Simulation summary

Calculations on Au$_3$Pd$_2$Sb$_2$Si$_3$ in P2/m with GGA-PBEsol yield a mean nearest-neighbour (NN) distance of antimony for a coordination number of 10 of 2.988 Å.
With GGA-PBEsol, we obtain for neutral oxygen in an interstitial position (O$_{i}$) in B$_6$La in Pm$\bar{3}$m (28-atom supercell) an average DOS within approximately ±0.4 eV of the Fermi level of 0.141 states/eV per atom.
With GGA-PBE, we obtain for a (001) slab of Mo (approximately 8 Å thick, with W on the outermost Mo sites) a workfunction of 4.21 eV.
Calculations on HfO$_4$Sn(001) in P2/c (d$_{slab}$ = 10.6 Å) with MACE-MPA-0 (machine-learned potential) yield a surface energy per unit area of 1.19 J m⁻².
With DFT-LDA, we obtain for the neutral boron vacancy (VB) (next to 3 N and 1 P) in B$_2$NP in R3m (relative to the pure elements, supercell of 28 atoms) a defect formation enthalpy ΔH$_f$ of 0.83 eV.
With WC, we obtain for a (100) film of TiGeSb (about 7 Å thick) an average DOS within approximately ±0.2 eV of the Fermi level of 0.751 states/eV per atom.
Calculations on a silicon atom occupying an antimony lattice site (SiSb) in BrCdS$_2$Sb in C2/m (25% Si doping) with r²SCAN yield a total spin moment m$_s$ of the cell of 1 Bohr magnetons and a maximum atom-resolved spin moment of 0.268 Bohr magnetons.
With MACE-MPA-0+D3(BJ) (machine-learned potential), we obtain for neutral titanium on the platinum site (TiPt) in half-Heusler PtSnTi in F$\bar{4}$3m (relative to the pure elements, supercell of 24 atoms) a defect formation enthalpy ΔH$_f$ of 3.93 eV.